Relaxed structures from a DFT study of interstitial Ga near the interface of amorphous HfO2 on amorphous InGaZn4O7

They can include metastable forms and reference structures, such as a clean host or a free molecule. Learned potentials proposed many of the starting structures, and made any amorphous part.

A periodic cell (Ga12Hf40In11O157Zn44, charge +3), relaxed in HSE06:
264
Lattice="11 0 0 0 11 0 0 0 26.5684" pbc="T T T"
O 4.376 8.58 0.138
O 10.959 7.066 0.524
O 2.934 6.441 0.647
In 1.464 2.458 0.834
O 6.78 8.903 0.896
O 9.718 9.442 0.874
Zn 7.289 7.028 1.009
Zn 0.181 10.719 1.038
O 6.144 5.488 1.322
Zn 5.888 1.729 1.391
Zn 2.813 8.328 1.376
O 1.273 4.417 1.46
In 7.981 10.458 1.504
O 5.138 10.917 1.52
O 1.816 9.889 1.665
Zn 4.392 5.991 1.938
O 10.863 1.503 2.048
Zn 10.186 7.878 2.107
Zn 3.315 0.007 2.179
O 7.786 1.32 2.329
Zn 5.511 9.111 2.425
O 2.622 1.815 2.466
O 5.428 3.14 2.626
O 8.878 3.98 2.628
Zn 6.903 4.314 2.675
O 8.469 7.089 2.73
Ga 9.284 2.223 2.762
O 4.223 7.776 2.861
Zn 1.517 5.117 3.18
O 3.458 5.376 3.628
O 7.03 9.869 3.57
Zn 0.99 1.744 3.691
In 3.742 3.135 3.721
O 0.133 6.449 3.675
O 10.17 9.105 3.939
In 9.144 5.527 3.969
Zn 8.152 8.447 4.128
O 3.972 10.589 4.086
Zn 5.803 0.155 4.411
O 1.727 3.435 4.441
O 9.882 1.76 4.546
Ga 3.631 7.051 4.527
O 7.17 4.889 4.617
O 2.165 8.316 4.62
Ga 0.38 7.933 4.739
Zn 10.008 10.84 4.769
O 1.208 0.24 5.126
O 5.056 2.048 5.059
Ga 2.683 10.011 5.161
Zn 6.383 3.365 5.454
O 4.979 7.369 5.737
O 10.032 4.919 5.795
O 8.178 7.327 5.791
Zn 1.086 4.616 5.882
Zn 6.457 6.11 6.026
Zn 9.574 3.002 6.088
O 2.3 6.054 6.303
O 8.955 10.347 6.417
O 6.066 10.807 6.428
Ga 1.195 1.369 6.61
O 0.023 8.011 6.566
Zn 4.69 1.297 6.772
O 7.778 2.455 6.764
O 0.45 2.99 6.934
O 5.371 4.531 6.867
Zn 5.104 8.951 6.867
O 3.168 9.468 6.929
Zn 7.868 8.783 7.031
Ga 7.667 0.605 7.053
In 9.498 6.381 7.251
O 2.845 1.112 7.383
Zn 3.71 5.328 7.447
Zn 2.022 7.637 7.538
Ga 10.534 9.55 7.6
O 0.054 0.368 7.71
O 7.648 5.563 7.993
O 6.435 8.437 8.265
In 6.542 3.72 8.447
O 5.234 2.042 8.498
Ga 2.625 10.497 8.492
O 9.283 8.574 8.601
Zn 0.681 3.927 8.719
O 10.736 5.629 8.712
O 1.176 9.214 8.715
O 7.654 0.338 8.847
O 3.48 6.964 8.789
O 2.633 4.177 8.886
Zn 3.329 2.388 9.206
Ga 0.223 1.015 9.469
In 6.79 6.538 9.614
O 4.134 10.238 9.616
Zn 5.687 0.593 9.694
O 2.022 0.797 9.817
O 10.694 2.682 9.824
Zn 4.472 8.325 9.834
O 5.369 4.998 10.005
In 7.705 9.476 9.98
O 7.346 3.233 10.415
In 3.31 5.559 10.416
O 10.101 10.953 10.4
Zn 8.201 1.475 10.505
Ga 10.336 5.995 10.453
In 0.027 9.099 10.579
O 8.496 6.206 10.848
O 6.216 8.123 10.826
O 4.083 2.13 11.027
O 0.597 7.194 10.999
O 6.882 0.096 11.177
Zn 5.558 3.438 11.388
O 9.027 8.933 11.531
In 3.336 0.055 11.577
Zn 8.458 4.361 11.637
O 3.805 7.329 11.589
O 10.478 4.637 11.701
Zn 10.765 2.705 11.802
O 1.601 9.849 11.921
O 2.439 4.726 12.108
Zn 2.107 7.984 12.193
O 9.073 1.696 12.317
Zn 9.403 10.753 12.313
Zn 2.752 2.74 12.409
Zn 8.354 7.43 12.575
O 4.753 9.83 12.585
Ga 5.194 8.045 12.659
O 1.032 1.873 12.95
Zn 6.373 10.88 13.044
O 5.135 4.051 13.191
Zn 0.472 5.535 13.154
O 6.583 7.046 13.367
O 3.714 0.984 13.456
O 8.192 4.163 13.537
O 1.456 7.144 13.749
O 6.555 1.693 13.847
Zn 3.459 5.012 13.789
Zn 1.047 10.913 13.753
Ga 8.281 2.353 13.932
O 9.63 6.675 13.868
O 10.227 10 13.87
Zn 6.497 5.118 13.968
O 7.21 9.601 14.265
O 2.919 3.186 14.419
Zn 10.78 8.162 14.384
O 10.897 4.278 14.635
O 4.526 8.153 14.595
Zn 4.055 10.297 14.623
Hf 4.798 2.257 14.723
O 2.193 9.713 14.877
Hf 1.09 2.697 15.01
O 9.35 1.548 15.189
Hf 9.267 5.286 15.38
Hf 2.587 7.714 15.447
Hf 8.771 10.322 15.403
O 3.065 5.757 15.506
Hf 6.537 7.859 15.537
O 1.003 0.85 15.593
O 7.267 5.908 15.601
O 4.763 0.684 16.007
O 5.054 3.785 16.054
O 8.494 8.335 16.101
O 8.178 3.753 16.191
O 0.667 7.863 16.153
O 7.551 0.462 16.535
O 10.308 9.949 16.591
O 1.778 3.322 16.807
Hf 1.346 10.291 16.902
O 5.391 6.601 16.991
O 5.862 9.121 16.964
Hf 8.728 2.079 17.236
Hf 3.34 4.629 17.2
O 9.807 6.016 17.157
O 2.932 8.793 17.17
Hf 6.577 4.71 17.377
Hf 10.146 8.015 17.504
Hf 5.855 0.08 17.67
O 1.955 0.731 18.08
O 10.212 3.495 18.059
Hf 4.492 7.925 18.19
O 10.153 1.005 18.272
O 7.23 2.87 18.316
O 2.986 6.26 18.347
Hf 0.88 2.309 18.522
O 4.877 4.27 18.51
O 0.372 9.388 18.633
O 7.654 5.797 18.732
O 8.761 8.66 18.907
O 7.492 0.294 18.992
O 4.758 9.876 18.957
O 5.088 1.482 19.203
O 2.314 3.82 19.179
Hf 9.515 5.082 19.203
O 0.293 6.868 19.318
Hf 9.347 10.6 19.568
O 5.627 7.416 19.834
Hf 4.173 3.218 20.097
Hf 1.822 5.677 20.105
Hf 7.184 1.969 20.317
Hf 7.654 7.688 20.292
O 8.625 3.612 20.385
Hf 1.063 8.764 20.387
O 0.61 1.994 20.514
Hf 4.343 10.957 20.548
O 2.386 10.307 20.55
O 10.922 4.666 20.724
O 2.722 7.552 20.675
O 8.964 1.105 20.841
O 8.963 6.387 20.918
O 10.857 10.325 21.043
O 5.88 3.395 21.107
O 3.317 1.656 21.165
O 3.547 4.965 21.192
O 8.334 9.498 21.273
O 6.143 0.497 21.424
Hf 9.988 2.713 21.574
Hf 4.679 7.362 21.673
Hf 1.566 0.707 21.823
O 4.693 9.423 21.88
O 10.939 7.955 22.058
O 6.696 7.966 22.155
O 1.384 5.901 22.312
Hf 10.199 5.87 22.457
O 7.83 2.497 22.668
O 5.729 5.865 22.659
Hf 6.561 10.017 22.711
Hf 9.861 9.834 22.831
O 10.827 1.126 22.939
O 1.71 3.218 22.957
Hf 6.525 4.042 22.964
O 1.616 9.692 22.97
Hf 2.933 4.641 23.135
O 10.282 3.914 23.197
O 8.255 5.45 23.418
O 3.557 7.25 23.362
Hf 1.532 7.68 23.436
O 4.603 3.455 23.633
O 8.258 10.839 23.562
O 2.36 0.964 23.76
O 8.828 8.222 23.766
Hf 7.093 7.041 24.072
O 5.697 0.553 24.23
Hf 0.512 2.444 24.479
O 10.963 6.681 24.461
O 6.024 8.851 24.497
Hf 7.741 1.478 24.628
O 10.769 9.636 24.718
Hf 4.036 1.853 24.842
Zn 9.11 4.108 24.886
O 2.462 5.642 24.857
Hf 1.819 10.403 24.945
O 7.155 3.538 24.957
O 9.521 2.059 25.103
O 5.595 6.099 25.274
O 2.141 8.395 25.262
Hf 3.899 7.132 25.451
O 2.365 2.874 25.582
Hf 9.855 8.043 25.596
O 10.957 4.068 25.733
O 3.631 10.988 25.754
O 8.203 6.938 25.878
Hf 5.522 10.151 26.03
O 0.815 0.827 26.06
Zn 5.867 4.356 26.23
O 7.232 0.369 26.312
O 5.066 2.569 26.385
Hf 1.084 5.582 26.374

A periodic cell (Ga12Hf40In11O157Zn44, charge +2, net moment 1 μB), relaxed in HSE06:
264
Lattice="11 0 0 0 11 0 0 0 26.5684" pbc="T T T"
O 4.389 8.577 0.042
O 10.963 7.078 0.544
O 2.938 6.426 0.579
In 1.516 2.471 0.819
O 6.773 8.906 0.878
O 9.711 9.45 0.89
Zn 7.296 7.038 1.039
Zn 0.152 10.757 1.012
Zn 2.803 8.35 1.248
O 6.148 5.482 1.324
Zn 5.866 1.743 1.425
O 1.288 4.429 1.413
O 1.823 9.919 1.533
In 7.97 10.46 1.52
O 5.143 10.923 1.492
Zn 4.366 5.947 1.871
O 10.867 1.529 2.007
Zn 10.197 7.902 2.147
Zn 3.309 0.001 2.163
O 7.772 1.347 2.294
Zn 5.52 9.141 2.422
O 2.621 1.814 2.469
O 8.856 3.993 2.575
Ga 9.28 2.238 2.73
O 5.397 3.134 2.68
Zn 6.874 4.302 2.694
O 4.209 7.793 2.712
O 8.459 7.115 2.765
Zn 1.484 5.098 3.156
O 7.035 9.87 3.55
O 3.421 5.391 3.57
Zn 0.963 1.758 3.687
O 0.127 6.429 3.687
In 3.715 3.115 3.781
In 9.123 5.509 3.94
O 10.203 9.085 3.94
O 3.976 10.517 4.029
Zn 8.189 8.483 4.209
Ga 3.622 7.107 4.332
Zn 5.791 0.133 4.423
O 1.687 3.46 4.424
O 9.888 1.797 4.503
O 7.148 4.839 4.627
O 2.163 8.3 4.635
Ga 0.383 7.894 4.792
Zn 10.078 10.857 4.769
O 1.231 0.265 5.122
O 5.013 1.971 5.109
Ga 2.709 10.009 5.184
Zn 6.357 3.294 5.477
O 4.872 7.269 5.634
Zn 0.913 4.612 5.842
O 9.9 4.996 5.828
O 7.864 7.512 5.909
Zn 6.378 6.043 6.001
Zn 9.517 3.039 6.071
O 9.047 10.371 6.373
O 6.233 10.776 6.394
O 2.081 5.942 6.521
Ga 1.172 1.369 6.636
O 10.872 7.975 6.575
Zn 6.762 8.907 6.722
Zn 4.697 1.127 6.822
O 7.772 2.45 6.782
O 0.371 2.985 6.927
O 5.305 4.489 6.871
O 3.215 9.611 6.927
Ga 7.8 0.59 7.047
In 9.3 6.554 7.264
Zn 4.16 7.929 7.277
O 2.819 1.173 7.434
Zn 3.538 5.036 7.37
Ga 10.349 9.558 7.568
O 0.057 0.352 7.743
O 7.636 5.499 8.026
Zn 1.405 7.179 7.983
O 5.931 8.091 8.266
O 5.239 1.987 8.514
In 6.532 3.679 8.45
Ga 2.565 10.451 8.498
Zn 0.626 3.966 8.683
O 10.835 5.815 8.65
O 9.282 8.542 8.738
O 1.104 9.16 8.703
O 7.672 0.288 8.842
O 3.286 7.028 8.829
O 2.592 4.141 8.943
Zn 3.309 2.328 9.198
Ga 0.196 1.034 9.47
In 6.762 6.543 9.607
Zn 5.742 0.507 9.654
O 4.106 10.274 9.659
O 1.978 0.752 9.844
O 10.675 2.712 9.817
Zn 4.575 8.402 9.881
O 5.354 4.997 10.028
In 7.878 9.503 10.069
O 7.345 3.231 10.442
In 3.328 5.566 10.417
Ga 10.359 6.051 10.432
O 10.066 10.993 10.435
Zn 8.223 1.487 10.531
In 0.061 9.129 10.572
O 8.523 6.226 10.825
O 6.365 8.189 10.863
O 4.032 2.174 11.049
O 0.673 7.203 10.97
O 6.929 0.112 11.196
Zn 5.55 3.426 11.388
In 3.353 0.089 11.581
Zn 8.481 4.378 11.61
O 3.892 7.36 11.569
O 10.505 4.669 11.662
O 9.154 8.956 11.653
Zn 10.776 2.733 11.797
O 1.621 9.864 11.953
O 2.439 4.788 12.148
Zn 2.168 7.997 12.153
O 9.104 1.722 12.356
Zn 2.736 2.782 12.413
Zn 9.497 10.798 12.389
Zn 8.383 7.421 12.554
O 4.793 9.865 12.608
Ga 5.26 8.086 12.662
O 1.036 1.893 12.961
Zn 0.572 5.527 13.101
Zn 6.43 10.9 13.058
O 5.153 4.058 13.207
O 6.626 7.069 13.379
O 3.73 1.004 13.479
O 8.218 4.187 13.525
O 1.5 7.176 13.724
Zn 3.495 5.024 13.816
Zn 1.107 10.93 13.764
O 6.58 1.714 13.876
Zn 6.519 5.141 13.948
O 9.661 6.686 13.851
Ga 8.304 2.377 13.955
O 10.281 10.034 13.964
Zn 10.81 8.163 14.348
O 7.237 9.633 14.319
O 2.927 3.205 14.424
O 10.937 4.29 14.602
O 4.571 8.164 14.598
Zn 4.106 10.321 14.618
Hf 4.813 2.277 14.725
O 2.248 9.749 14.887
Hf 1.101 2.7 15.018
O 9.383 1.58 15.217
Hf 9.287 5.286 15.316
Hf 2.631 7.739 15.409
O 3.076 5.778 15.527
Hf 6.586 7.881 15.543
Hf 8.82 10.317 15.467
O 1.015 0.856 15.622
O 7.283 5.922 15.592
O 4.795 0.706 16.022
O 5.058 3.806 16.07
O 0.7 7.922 16.125
O 8.537 8.338 16.119
O 8.178 3.764 16.172
O 7.593 0.474 16.58
O 10.318 9.967 16.732
O 1.809 3.319 16.816
Hf 1.376 10.264 16.899
O 5.42 6.615 16.996
O 5.907 9.132 16.995
O 9.814 6.004 17.083
O 2.987 8.788 17.138
Hf 8.758 2.116 17.236
Hf 3.352 4.65 17.212
Hf 6.603 4.74 17.363
Hf 10.222 7.963 17.53
Hf 5.87 0.093 17.678
O 10.245 3.506 18.039
O 1.957 0.7 18.109
Hf 4.518 7.943 18.182
O 10.151 1.028 18.319
O 7.252 2.892 18.316
O 2.998 6.277 18.384
Hf 0.898 2.295 18.517
O 4.903 4.313 18.514
O 0.574 9.227 18.64
O 7.699 5.843 18.719
O 8.842 8.653 18.933
O 7.468 0.289 19.039
O 4.743 9.905 18.966
O 5.112 1.513 19.21
O 2.324 3.833 19.178
Hf 9.576 5.109 19.171
O 0.19 6.667 19.197
Hf 9.313 10.621 19.588
O 5.633 7.418 19.833
Hf 4.197 3.255 20.088
Hf 1.8 5.676 20.1
Hf 7.199 2.009 20.324
Hf 7.676 7.665 20.262
O 8.646 3.625 20.377
O 0.611 2.019 20.509
Hf 1.142 8.879 20.475
Hf 4.388 0.006 20.567
O 2.427 10.387 20.646
O 2.695 7.545 20.722
O 10.921 4.653 20.757
O 8.959 1.127 20.864
O 8.96 6.374 20.933
O 10.848 10.365 21.03
O 5.897 3.438 21.108
O 3.357 1.716 21.168
O 3.516 4.933 21.227
O 8.332 9.511 21.276
O 6.165 0.538 21.455
Hf 9.99 2.743 21.572
Hf 4.702 7.368 21.678
O 4.756 9.429 21.848
Hf 1.594 0.826 21.868
O 10.958 7.929 22.035
O 6.734 7.938 22.134
O 1.379 5.859 22.328
Hf 10.184 5.875 22.467
O 7.829 2.531 22.675
O 5.719 5.879 22.673
Hf 6.641 9.991 22.658
O 1.64 3.072 22.878
Hf 9.929 9.854 22.86
O 10.826 1.107 22.979
Hf 6.504 4.056 22.981
O 1.507 9.677 22.979
Hf 2.848 4.521 23.121
O 10.266 3.919 23.218
O 8.249 5.456 23.436
O 3.584 7.367 23.366
Hf 1.544 7.644 23.433
O 8.293 10.856 23.548
O 4.576 3.447 23.625
O 2.47 0.892 23.748
O 8.865 8.232 23.768
Hf 7.118 7.064 24.082
O 5.703 0.603 24.26
Hf 0.439 2.45 24.518
O 10.964 6.694 24.476
O 6.099 8.892 24.457
Hf 7.73 1.47 24.621
O 2.44 5.66 24.774
O 10.747 9.69 24.783
Hf 4.057 1.837 24.859
Zn 9.075 4.133 24.902
O 7.132 3.532 24.967
Hf 1.824 10.396 24.958
O 9.494 2.078 25.148
O 5.621 6.102 25.269
O 2.109 8.384 25.268
Hf 3.915 7.111 25.404
O 2.337 2.918 25.506
Hf 9.86 8.069 25.626
O 10.924 4.106 25.724
O 3.635 10.997 25.786
O 8.209 6.959 25.895
O 0.827 0.868 26.032
Hf 5.543 10.159 26.014
Zn 5.875 4.358 26.246
O 7.263 0.349 26.294
Hf 1.075 5.609 26.34
O 5.027 2.597 26.429

A periodic cell (Ga11Hf40In11O157Zn44), relaxed in r2SCAN:
263
Lattice="11 0 0 0 11 0 0 0 26.5684" pbc="T T T"
O 4.372 8.577 0.15
O 10.958 7.079 0.572
O 2.941 6.431 0.665
In 1.414 2.492 0.85
O 6.757 8.913 0.923
O 9.712 9.435 0.945
Zn 7.329 7.065 1.089
Zn 0.133 10.749 1.063
O 6.177 5.518 1.321
Zn 5.881 1.75 1.43
O 1.254 4.452 1.492
Zn 2.83 8.314 1.452
O 1.835 9.913 1.492
O 5.151 10.936 1.508
In 7.964 10.464 1.582
O 10.828 1.519 2.049
Zn 4.422 5.981 1.966
Zn 3.304 0.029 2.118
Zn 10.257 7.897 2.225
O 7.751 1.375 2.338
O 2.592 1.819 2.46
O 5.378 3.232 2.537
Zn 5.478 9.112 2.488
O 8.879 4.018 2.687
Zn 6.91 4.329 2.698
Ga 9.265 2.248 2.825
O 8.472 7.167 2.76
O 4.197 7.76 2.886
Zn 1.48 5.142 3.232
O 3.456 5.361 3.589
O 7 9.89 3.571
Zn 0.956 1.765 3.729
In 3.719 3.164 3.706
O 0.121 6.483 3.693
O 3.962 10.589 3.992
In 9.109 5.606 4.056
O 10.227 9.088 4.062
Zn 8.184 8.542 4.213
Zn 5.779 0.186 4.42
O 1.695 3.459 4.438
O 9.914 1.772 4.563
O 7.126 4.957 4.609
Ga 3.591 6.989 4.618
O 2.151 8.318 4.603
Ga 0.383 7.879 4.928
O 5.074 2.088 4.984
Zn 10.123 10.822 4.958
O 1.229 0.282 5.121
Ga 2.693 10.018 5.12
Zn 6.375 3.421 5.454
O 5.02 7.434 5.71
O 10.055 4.892 5.828
O 8.262 7.334 5.771
Zn 1.083 4.6 5.923
Zn 9.564 2.998 6.099
O 2.443 6 6.148
Zn 6.486 6.189 6.077
O 8.768 10.491 6.27
O 5.954 10.916 6.423
Ga 1.201 1.313 6.697
Zn 4.674 1.418 6.737
O 0.209 7.695 6.74
O 7.748 2.526 6.761
O 5.376 4.533 6.827
Zn 5.161 9.035 6.85
O 3.219 9.558 6.855
Ga 7.586 0.66 7.027
O 0.407 2.931 6.977
Zn 8.158 8.863 7.082
In 9.554 6.388 7.321
O 2.903 1.261 7.396
Zn 3.721 5.246 7.436
Zn 2.132 7.633 7.471
O 0.548 0.062 7.891
O 7.609 5.586 7.934
O 6.522 8.527 8.166
In 6.591 3.763 8.444
Ga 2.601 10.57 8.445
O 5.225 2.169 8.466
O 3.604 6.834 8.674
O 9.087 8.148 8.693
O 7.651 0.388 8.833
Zn 0.606 3.844 8.799
O 10.663 5.513 8.842
O 2.559 4.201 8.898
O 1.895 8.925 9.059
Zn 3.306 2.432 9.207
In 10.872 8.921 9.348
In 6.735 6.64 9.514
O 4.204 10.345 9.544
Zn 5.635 0.725 9.624
Ga 0.294 0.892 9.554
O 10.613 2.536 9.844
Zn 4.111 8.394 9.766
O 2.106 0.894 9.898
O 5.389 5.007 10.033
In 7.434 9.527 9.973
O 10.167 10.67 10.271
O 7.392 3.233 10.426
In 3.335 5.564 10.408
Zn 8.213 1.445 10.505
Ga 10.2 6.093 10.512
O 5.916 8.11 10.724
O 8.346 6.194 10.898
O 0.191 7.546 10.928
O 4.096 2.244 11.037
O 6.709 0.258 11.137
Zn 5.606 3.455 11.365
In 3.406 0.1 11.541
O 3.521 7.419 11.536
Zn 8.435 4.374 11.646
O 10.49 4.689 11.712
O 8.457 9.097 11.686
Zn 10.748 2.727 11.792
Zn 1.739 8.23 11.948
O 1.662 10.122 12.102
Zn 9.697 10.496 12.128
O 2.457 4.759 12.167
O 9.16 1.559 12.259
Zn 2.779 2.746 12.429
Ga 5.041 8.012 12.527
Zn 8.21 7.452 12.556
O 4.756 9.828 12.624
O 1.028 2.028 13.006
Zn 6.475 10.773 12.967
Zn 0.68 5.469 13.08
O 5.179 4.018 13.201
O 6.41 7.018 13.33
O 3.765 1.046 13.463
O 8.235 4.104 13.553
O 1.404 7.223 13.619
Ga 8.335 2.259 13.816
Zn 3.547 5.013 13.821
Zn 1.072 10.975 13.763
O 6.61 1.617 13.851
O 9.461 6.717 13.867
O 10.224 9.993 13.887
Zn 6.527 5.106 13.954
Zn 10.717 8.131 14.257
O 7.114 9.578 14.356
O 2.973 3.215 14.483
O 4.465 8.163 14.626
Zn 4.076 10.307 14.562
Hf 4.866 2.236 14.711
O 10.978 4.381 14.652
Hf 1.13 2.759 15.031
O 2.217 9.8 14.967
O 9.344 1.562 15.187
Hf 9.277 5.303 15.331
Hf 2.522 7.756 15.342
Hf 8.747 10.325 15.367
O 3.036 5.794 15.5
Hf 6.473 7.868 15.485
O 0.975 0.908 15.619
O 7.247 5.929 15.58
O 4.782 0.685 16.027
O 5.097 3.802 16.054
O 0.591 7.898 16.071
O 8.45 8.36 16.128
O 8.201 3.805 16.239
O 7.562 0.454 16.568
O 10.26 10.006 16.612
O 1.821 3.351 16.867
Hf 1.315 10.293 16.883
O 5.337 6.524 17.018
O 5.822 9.076 16.979
O 9.791 6.029 17.138
Hf 8.746 2.09 17.199
Hf 3.383 4.658 17.179
O 2.854 8.701 17.182
Hf 6.587 4.715 17.368
Hf 10.085 8.035 17.438
Hf 5.845 0.042 17.671
O 1.943 0.703 18.102
O 10.242 3.511 18.07
Hf 4.436 7.893 18.177
O 10.129 1.02 18.307
O 7.229 2.817 18.308
O 2.978 6.209 18.414
Hf 0.889 2.3 18.544
O 4.886 4.235 18.529
O 0.345 9.348 18.624
O 7.661 5.801 18.755
O 8.755 8.627 18.929
O 7.447 0.208 19.039
O 4.692 9.854 18.952
O 5.077 1.46 19.218
Hf 9.547 5.1 19.197
O 2.299 3.769 19.279
O 0.272 6.798 19.352
Hf 9.33 10.579 19.569
O 5.6 7.398 19.835
Hf 4.173 3.192 20.109
Hf 1.813 5.632 20.147
Hf 7.178 1.946 20.296
Hf 7.636 7.651 20.292
O 8.62 3.6 20.373
Hf 1.033 8.726 20.377
O 0.592 1.96 20.536
O 2.365 10.268 20.581
Hf 4.329 10.924 20.561
O 2.693 7.533 20.716
O 8.946 1.084 20.848
O 10.907 4.634 20.763
O 8.95 6.366 20.954
O 5.885 3.365 21.128
O 10.842 10.294 21.052
O 3.311 1.623 21.195
O 3.577 4.975 21.23
O 8.323 9.475 21.299
O 6.133 0.483 21.442
Hf 9.965 2.705 21.585
Hf 4.672 7.313 21.677
Hf 1.553 0.68 21.849
O 4.69 9.392 21.887
O 10.934 7.926 22.073
O 6.689 7.933 22.167
O 1.382 5.867 22.348
Hf 10.189 5.856 22.491
O 7.863 2.495 22.69
O 5.741 5.832 22.667
Hf 6.573 9.993 22.708
Hf 9.873 9.815 22.861
O 10.808 1.103 22.957
O 1.721 3.189 22.953
Hf 6.531 4.013 22.988
O 1.565 9.684 23.027
O 10.291 3.893 23.227
Hf 2.94 4.613 23.165
O 3.57 7.249 23.385
Hf 1.542 7.661 23.449
O 8.266 5.433 23.458
O 4.613 3.424 23.642
O 8.263 10.831 23.569
O 2.33 0.94 23.801
O 8.836 8.201 23.787
Hf 7.093 7.028 24.097
O 5.705 0.543 24.245
Hf 0.519 2.421 24.489
O 10.963 6.679 24.5
O 6.041 8.838 24.512
Hf 7.746 1.455 24.66
O 10.73 9.655 24.786
Hf 4.036 1.832 24.863
Zn 9.122 4.089 24.918
O 2.462 5.625 24.873
O 7.165 3.526 24.99
Hf 1.802 10.383 25.023
O 9.528 2.045 25.128
O 5.589 6.071 25.276
O 2.123 8.364 25.283
Hf 3.901 7.12 25.483
O 2.375 2.871 25.591
Hf 9.847 8.045 25.656
O 10.972 4.057 25.761
O 3.637 10.973 25.773
O 8.186 6.949 25.914
O 0.795 0.844 26.075
Hf 5.54 10.139 26.057
O 7.274 0.334 26.321
Zn 5.887 4.351 26.278
O 5.087 2.554 26.381
Hf 1.084 5.604 26.405
